Simulation summary

When P63/mmc InGaO3(11-20) on Pa-3 RuSe2(100) is calculated with r2SCAN+rVV10, the work of separation is 0.963 J m-2, the shortest nearest-neighbor distance across the interface is 2.20 Å and the potential step due to the interface dipole is 0.0124 eV.
We ran r2SCAN+rVV10 on hexagonal LaCu<sub>2</sub>(10-11) with a hexagonal Tc(10-10) overlayer and found that its work of separation is 3.26 J m-2, its shortest nearest-neighbor distance across the interface is 2.48 Å and its contact potential V<sub>c</sub> is 1.40 eV.
When cubic InP(111)B with a rhombohedral Ge<sub>4</sub>As<sub>2</sub>Te<sub>7</sub>(0001) overlayer is calculated with r2SCAN+rVV10, the work of separation is 0.449 J m-2, the shortest nearest-neighbor distance across the interface is 3.06 Å and the potential step due to the interface dipole is -0.367 eV.
We ran r2SCAN+rVV10 on I4/mmm Sr3Ti2O7(001) on P63/mmc WSe2(0001) and found that its work of separation is 0.417 J m-2, its shortest nearest-neighbor distance across the interface is 3.29 Å and its potential step due to the interface dipole is -0.419 eV.